When vanadium tribromide (P-1, triclinic) is calculated with HSE06 hybrid DFT, the theoretical band gap is 2.30 eV. When KPt2S3 (potassium platinum sulfide) (R-3m, rhombohedral) is calculated with HSE06 hybrid DFT, the theoretical band gap is 2.12 eV.